Computed values

Compound; Space group; System; Functional; Remark; net spin magnetic moment per cell [μ_B]; Maximum local spin moment [μ_B]
triclinic CuMgKS2; P-1, no. 2; S-site P, substituted fraction x = 1/12; PBEsol; doubtful: it relaxed to a cell whose proportions differ from the given one's by over 8%; 1; 0.206